Formula & Symmetry & System & Functional & Remark & Result & experimental value \\
\hline
triclinic CaGe₂O₅ & - & niobium incorporated on the calcium sublattice (Nb_Ca), with 16.7% niobium & HSE & doubtful: the moment doesn't fit the electron count, so bands are partly filled on this k-mesh & calculated width of the largest electronic gap close to EF 2.403 eV; calculated gap between the highest occupied and lowest unoccupied levels 0.000 eV; total spin magnetic moment of the cell 2.25 μ_B; largest single-site spin moment (m_max) 1.183 μ_B & - \\
CrTl₂FI₃ & Immm, no. 71 & - & GGA-PBEsol & - & mean atomic volume 30 Å³ per atom & - \\
RuAsSe & P2₁, no. 4 & (001) surface, 8.5-Å-thick slab & HSE & - & work function Φ 5.0 eV & - \\
InCuO₃ & R3m, no. 160 & (112̄0) surface, 10.2-Å-thick slab & r²SCAN & doubtful: the cells may differ in a second way, such as a distortion that only some of them made, so their differences needn't come from the stated change & calculated band-gap energy 0.4 eV & - \\
ZnCoY₂ & Fm3̄m, no. 225 & (110) surface, 12.0-Å-thick slab & GGA-PBEsol & - & density of electronic states g(E) within roughly 0.2 eV on either side of the Fermi level 0.844 states/eV per atom & - \\
ordered Hf₀.₅Zr₀.₂₅Ti₀.₂₅N & P4mm, no. 99 & sulfur incorporated on the nitrogen sublattice (S_N) (next to 1 Hf, 1 Ti and 4 Zr), 1 in every 16 substituted & PET-OMat-S (machine-learned potential) & - & ΔE_sub 2.9 eV & - \\
Rh₄MnTi₅ & P4/mmm, no. 123 & (101) surface, 5.8-Å-thick slab & HSE03 & - & calculated band-gap energy 0.0 eV & - \\
Fe₄Ge & I4/m, no. 87 & (110) surface, 4.4-Å-thick slab & GGA-PBEsol & - & work function Φ 4.4 eV & - \\
Mo₂V₃ZrN₆ & P3m1, no. 156 & chromium incorporated on the molybdenum sublattice (Cr_Mo) (site 1 of 2), with 25% chromium & r²SCAN & - & unit-cell parameter a 2.831 angstrom; unit-cell parameter c 16.41 angstrom; mean dopant-site bond length (CN = 6) 2.057 angstrom; volume change per atom -1.646 % & - \\
HfCu₂Se₃ & P2₁/m, no. 11 & - & HSE & - & calculated band-gap energy 1.3 eV & - \\
CoAuS₂ & P6₃/mmc, no. 194 & (112̄0) surface, 5.0-Å-thick slab & GGA-PBEsol & - & work function Φ 5.3 eV & - \\
Ga₄In₄N₇As & Pm, no. 6 & - & HSE & - & density of electronic states g(E) within roughly 0.4 eV on either side of the Fermi level 0.045 states/eV per atom & - \\
BiAgSr₂ & Fm3̄m, no. 225 & (110) surface, 14.0-Å-thick slab & HSE12s & doubtful: it includes the strain energy of another functional's geometry & surface formation energy 0.5 J/m² & - \\
Ti₃Te₂Se & C2/m, no. 12 & - & rev-vdW-DF2 & doubtful: it relaxed to a cell whose proportions differ from the given one's by over 8% & E_f -0.8 eV/atom & - \\
Ca2Pt2Sn & C2/m & In substituting for Sn, 1 in 6 & GGA-PBEsol & - & density of electronic states g(E) within roughly 0.4 eV on either side of the Fermi level 0.476 states/eV per atom & - \\
ordered ZrW₀.₅Mo₁.₅ & R3̄m, no. 166 & neutral tungsten-on-zirconium antisite (W_Zr), 24 atoms per supercell, pure elements as reference & vdW-DF3-opt1 & doubtful: it includes the strain energy of another functional's geometry & formation enthalpy 1.8 eV & - \\
manganese selenide & Pmm2, no. 25 & silver incorporated on the manganese sublattice (Ag_Mn) (7-fold site), 1 in every 12 substituted & r2SCAN+rVV10 & doubtful: the moment doesn't fit the electron count, so bands are partly filled on this k-mesh & total spin magnetic moment of the cell 4.484 μ_B; largest single-site spin moment (m_max) 4.382 μ_B & - \\
AlZn₇ & Fm3̄m, no. 225 & mercury incorporated on the aluminum sublattice (Hg_Al), 1 in every 4 substituted & r²SCAN & - & unit-cell parameter a 7.796 angstrom; mean dopant-site bond length (CN = 12) 2.811 angstrom; volume change per atom 1.290 % & - \\
Fe₂Yb & P6₃/mmc, no. 194 & (101̄0) surface, 8.6-Å-thick slab & r²SCAN & 4f levels left out & calculated band-gap energy 0.0 eV & - \\
zirconia & P4₂/nmc, no. 137 & - & LAK & - & calculated band-gap energy 4.7 eV & band gap = 5.8 eV (tetragonal) \\
MoW₃V₃ & P1̄, no. 2 & (100) surface, 9.2-Å-thick slab & r²SCAN & - & ⟨dNN⟩ 2.510 angstrom; slab thickness d between the centres of the outermost atoms 7.977 angstrom; separation of the closest pair of atoms 2.361 angstrom & - \\
ordered CuS₀.₅Te₀.₅ & I4̄2d, no. 122 & - & r²SCAN & - & density of electronic states g(E) within roughly 0.4 eV on either side of the Fermi level 0.684 states/eV per atom & - \\
Ba3Hg10In & C2/m & Sn substituting for Hg (10-fold site), 1 in 20 & BEEF-vdW & - & density of electronic states g(E) within roughly 0.4 eV on either side of the Fermi level 0.498 states/eV per atom & - \\
Cr₅CsS₈ & C2/m, no. 12 & - & PBEsol+DMFT & not the ground state & highest long-lived on-site d-electron moment in the paramagnetic (PM) phase 3.081 μ_B; largest instantaneous d-shell moment m_inst 3.300 μ_B & - \\
VTiO₄ & I4₁md, no. 109 & - & rSCAN & - & density of electronic states g(E) within roughly 0.4 eV on either side of the Fermi level 0.281 states/eV per atom; near-EF spin polarization 99.76 %; largest single-site spin moment (m_max) 1.050 μ_B & - \\
K2NaZnF6 & Fm-3m & (110) surface, 11.7 Å film & GGA-PBEsol & - & density of electronic states g(E) within roughly 0.2 eV on either side of the Fermi level 0.804 states/eV per atom & - \\
Mo₈Ti & C2/m, no. 12 & - & HSE & doubtful: it includes the strain energy of another functional's geometry & E_f -0.1 eV/atom & - \\
NiAgIn4 & P4/mmm & neutral Ni-on-In antisite, 24-atom cell & rev-vdW-DF2 & - & density of electronic states g(E) within roughly 0.4 eV on either side of the Fermi level 0.492 states/eV per atom & - \\
OsNbSb & F4̄3m, no. 216 & neutral interstitial osmium (Osᵢ), 24 atoms/cell & WC & doubtful: the moment doesn't fit the electron count, so bands are partly filled on this k-mesh & total spin magnetic moment of the cell 1.665 μ_B; largest single-site spin moment (m_max) 0.159 μ_B & - \\
Ni₂W₃N & P4₁32, no. 213 & neutral nitrogen-on-nickel antisite (N_Ni), 24 atoms/cell & r²SCAN & doubtful: the result may have an error that comes from the set-up or the analysis & average outward movement of the atoms coordinating the defect site 0.021 angstrom & - \\
Ga₁₂FeY₄ & Im3̄m, no. 229 & neutral yttrium-site vacancy (V_Y), 34 atoms per supercell, pure elements as reference & HSE & doubtful: it includes the strain energy of another functional's geometry & formation enthalpy 3.3 eV & - \\
InAg₂Au & P4/mmm, no. 123 & mercury incorporated on the indium sublattice (Hg_In), 1 in every 8 substituted & r²SCAN & - & ΔE_sub 0.3 eV & - \\